Calculations on La2Ni4Sb3P (space group P-4m2) with r2SCAN meta-GGA yield a d_NN(Ni–P) of 2.45 Å, a d_NN(Ni–Sb) of 2.45 Å and a d_NN(La–Sb) of 3.27 Å.
With r2SCAN+rVV10, we obtain for Sb2Te2Se (space group Pnma) a d_NN(Sb–Se) of 2.59 Å and a d_NN(Sb–Te) of 2.85 Å.
Calculations on IrZn8 (space group I4/mmm) with r2SCAN meta-GGA yield a d_NN(Ir–Zn) of 2.67 Å and a nearest-neighbour spacing d(Zn–Zn) of 2.68 Å.
With r2SCAN meta-GGA, we obtain for Fe2ZrGa (space group Pmma) a nearest-neighbour spacing d(Fe–Fe) of 2.40 Å, a d_NN(Fe–Ga) of 2.51 Å and a d_NN(Fe–Zr) of 2.71 Å.
Calculations on Ga2AmSe4 (space group Cccm) with r2SCAN+rVV10 yield a d_NN(Ga–Se) of 2.40 Å and a d_NN(Am–Se) of 3.16 Å.
Calculations on Rh2ZnGe (space group Fm-3m) with r2SCAN meta-GGA yield a d_NN(Rh–Ge) of 2.60 Å and a d_NN(Rh–Zn) of 2.60 Å.
Calculations on Sm3Co11B4 (space group P6/mmm) with r2SCAN meta-GGA yield a d_NN(Co–B) of 2.05 Å, a nearest-neighbour spacing d(Co–Co) of 2.43 Å and a d_NN(Sm–Co) of 2.90 Å.
With r2SCAN+rVV10, we obtain for Cs2HfBrCl5 (space group I4mm) a d_NN(Hf–Cl) of 2.45 Å, a d_NN(Hf–Br) of 2.62 Å and a d_NN(Cs–Cl) of 3.66 Å.